HSE06+D3 predicts that AsGe6Sb3 [R3m, #160] has a ΔEf of 0.08 eV atom⁻¹.
DFT-r2SCAN gives Ir3Ni [Pm-3m, #221] a ΔEf of 0.07 eV atom⁻¹.
r²SCAN+rVV10 gives tolovkite (IrSSb) a ΔEf of -0.60 eV atom⁻¹.
DFT-r2SCAN gives InMgPt [F-43m, #216] a ΔEf of -0.68 eV atom⁻¹.
DFT-r2SCAN gives AsLiMgS4 [I-4, #82] a ΔEf of -0.83 eV atom⁻¹.
r²SCAN+rVV10 gives C29H4 [P-1] a ΔEf of -0.01 eV atom⁻¹.
DFT-HSE06 predicts that AlCd2Cs2InTe6 [C2, #5] has a ΔEf of -0.81 eV atom⁻¹.
r²SCAN+rVV10 gives Ag3Sr6Te14Tl [P6_3/mcm, #193] a ΔEf of -1.05 eV atom⁻¹.
DFT-r2SCAN predicts that La4Mg [I4/mmm, #139] has a ΔEf of -0.07 eV atom⁻¹.
DFT-r2SCAN predicts that W3Tc [Fm-3m] has a ΔEf of 0.05 eV atom⁻¹.
HSE06+D3 gives Mg3PN [R-3] a ΔEf of -0.76 eV atom⁻¹.
DFT-r2SCAN gives Ag3Sc [I4/mmm, #139] a ΔEf of -0.19 eV atom⁻¹.
DFT-r2SCAN predicts that AsInS4 [I-4, #82] has a ΔEf of -0.31 eV atom⁻¹.
DFT-r2SCAN gives B12Re5Ru [P-62m, #189] a ΔEf of -0.44 eV atom⁻¹.
r²SCANh predicts that Pb4La4Ti7O24 [I4/mmm] has a ΔEf of -3.08 eV atom⁻¹.
DFT-PBEsol gives Al2Ga3In [P4/mmm, #123] a ΔEf of 0.04 eV atom⁻¹.